When Te2AsPS (space group C2/m) is calculated with rVV10 (remark: doubtful: the cell and its end members may not have kept one structure), the ΔH_mix relative to Te₂As₂S (R3̄m) and Te₂P₂S (R3̄m) is 6.196 meV per atom.
We ran PBEsol on Al₃GaIn₄Zr₈ (space group I4/mmm) and found that its volume is 20 A^3/atom.
When the (100) surface of V5Al2 (space group C2/m) (13.7 Å film) is calculated with r2SCAN, the mean nearest-neighbour distance is 2.533 Å, the slab thickness between the outermost nuclei is 12.40 Å and the shortest interatomic distance is 2.425 Å.
We ran optB88-vdW on a neutral La vacancy in LaRhSn3 (space group I4mm) (25-atom cell, from the pure elements) (remark: doubtful: it includes the strain energy of another functional's geometry) and found that its formation enthalpy is 2.7 eV.
When a bismuth-on-silicon substitution (BiSi) in La₄SbSi₂ (space group I4̄2d) (1 out of 8) is calculated with SevenNet-0 (machine-learned potential), the substitution energy E_sub is -0.8 eV.
We ran HSE06 on the GeNi₅ (100) surface (space group Cmmm) (10.6 Å slab) (remark: doubtful: the run may have ended in a false, metastable or unconverged electronic or spin state) and found that its density of states within about 0.2 eV of the Fermi energy is 0.281 states/eV per atom, its degree of spin polarisation around E_F is 13.02 % and its highest spin moment of any atom is 1.014 μ_B.
When the AgPdZr₄ (101) surface (space group P4/mmm) (12.6 Å slab) is calculated with vdW-DF, the theoretical E_gap is 0.0 eV.
We ran LDA on the (010) surface of Cu2ZnSnSeTe3 (space group Cm) (12.7 Å film) and found that its conduction band minimum below the vacuum level is 4.5 eV.
We ran SevenNet-0 (machine-learned potential) on the Ag₂F₈Rh (100) surface (space group C2/m) (9.6 Å slab) and found that its surface energy is 0.2 J/m^2.
We ran r2SCAN on the AsMoP (110) surface (space group C2/m) (8.9 Å slab) and found that its vacuum work function is 4.8 eV.
We ran vdW-DF2 on the (110) surface of LaCoPdSb2 (space group P4/nmm) (9.0 Å film) (remark: doubtful: it includes the strain energy of another functional's geometry) and found that its surface energy is 0.6 J/m^2.
We ran MACE-MPA-0 (machine-learned potential) on Ag₈Al (space group I4/mmm) and found that its Voigt–Reuss–Hill shear modulus is 24.56 GPa, its isotropic Young's modulus in the Voigt–Reuss–Hill (VRH) scheme is 66.98 GPa, its C11 is 125.7 GPa, its C12 is 45.37 GPa, its C13 is 74.34 GPa and its C33 is 97.84 GPa.